Computed values

Compound  Space group  System  Method  Remark  Result
orthorhombic Ag2CuIn  No. 25  -  MACE-MPA-0 (machine-learned potential)  doubtful: it relaxed to a cell whose proportions differ from the given one's by over 8%  V/N 18 Å3/atom
AgScSiSe4  I-4  -  PET-MAD-S 1.6 (machine-learned potential)  -  K_0 31 GPa
monoclinic SrMg4S2O3  No. 8  -  r²SCAN  -  low-frequency dielectric constant 10
monoclinic ordered CuBS0.5Te1.5  No. 5  -  PET-MAD-S 1.6 (machine-learned potential)  -  K_0 81 GPa
orthorhombic Ti2Ir2RhPt3  No. 69  -  PET-MAD-S 1.6 (machine-learned potential)  -  K_0 243 GPa
chalcopyrite CdSnAs2  -  -  PBEsol  -  V/N 28 Å3/atom
rhombohedral Ga4Al3PAs6  No. 160  +1.5% [0001] uniaxial strain  SevenNet-0 (machine-learned potential)  -  strain energy 1.487 meV atom⁻¹; uniaxial stress (tension positive) 1.376 GPa
tetragonal LaLuCu2O2S2  No. 99  -  r²SCAN  -  low-frequency dielectric constant 23
orthorhombic AuAg  No. 51  -  LDA  -  density of states within about 0.4 eV of the Fermi energy 0.292 states/eV per atom
Mg2Zn3Se4Te  R3m  -  r²SCAN  -  calculated lowest direct bandgap 1.125 eV
monoclinic ordered Hg0.75Zn0.25Te  No. 6  -3.6% [100] uniaxial strain  PET-MAD-S 1.6+D3(BJ) (machine-learned potential)  without LO-TO splitting  highest optical phonon frequency at Γ 186 cm^-1
trigonal HgAlSeI  No. 156  -  SevenNet-0 (machine-learned potential)  doubtful: it relaxed to a cell whose proportions differ from the given one's by over 8%; without LO-TO splitting  highest optical phonon frequency at Γ 424 cm^-1
Ag2Ga2SSe3  C2  +1.6% biaxial strain in the (001) plane, other dimensions held  HSE06  without LO-TO splitting  highest optical phonon frequency at Γ 323 cm^-1
orthorhombic OsOCl2  No. 71  -  vdW-DF-cx  -  V/N 18 Å3/atom
rhombohedral Na2SiSeO6  No. 146  -  r2SCAN+D3(BJ)  doubtful  orientationally averaged effective hole mass (harmonic average) 7.234 m_e
rhombohedral MgFeF6  No. 148  +2.4% biaxial strain parallel to (0001)  PBEsol  without LO-TO splitting  highest optical phonon frequency at Γ 617 cm^-1
D019 MoIr3  -  +1.5% biaxial strain parallel to (0001)  HISS  -  min. optical phonon freq. at Γ (imag. as negative) 102.2 cm^-1
cubic HfRhCuSn  No. 216  -  r2SCAN-L  -  density of states within about 0.2 eV of the Fermi energy 0.299 states/eV per atom; average v_F 3.020 10⁵ m/s
CsKSb2SSe3  P1  -2.25% biaxial strain in the (001) plane  r²SCAN  -  V/N 36 Å3/atom
rhombohedral HfCuAg3Zn  No. 160  -  N12  -  E_f 0.1 eV/atom
tetragonal TiCo2Al2  No. 139  -  PBEsol+DMFT  -  largest long-lived d-shell local moment in the paramagnetic state 0.666 μB; largest instantaneous d-shell magnetic moment 1.663 μB; QP mass enhancement 2.120
monoclinic ordered ZrSi0.25Ge1.75  No. 8  -  PET-MAD-S 1.6 (machine-learned potential)  -  V/N 18 Å3/atom
trigonal YHfAu2Ge2  No. 164  -  PBEsol  without LO-TO splitting  highest optical phonon frequency at Γ 214 cm^-1
In3AlSb4  P-43m  -  HSE06  -  calculated lowest direct bandgap 0.783 eV